DFT results

According to r²SCAN+rVV10, a Ge substitutional on Se (Ge_Se) in 2H-molybdenum diselenide (remark: this charge state isn't settled) has a minimum Ge–Mo interatomic distance in charge state 0 of 2.48 Å and a magnitude of the Ge displacement from its lattice site for defect charge 0 of 0.03 Å.